* a-InGaZnO4 (low density, 5.24 g/cc), In atom (bonded to 5 O; 3.29 Å from the defect) at an O vacancy (charge +2; the missing O was bonded to 1 In, 1 Ga and 1 Zn; nearest metals In at 2.2 Å, Zn at 2.7 Å, Ga at 2.8 Å, Zn at 3.0 Å and Zn at 3.2 Å): LAK on r2SCAN geometries (remark: such values missed their lab check, which had only other elements; a learned potential made the glass) indium-115 quadrupolar coupling C_Q -186 MHz